DFT results

| Crystal | Space group | Theory | Calculated direct gap Eg,dir [eV] |
|---|---|---|---|
| LiTaIrAl | #216 | optB86b-vdW | 1.308 |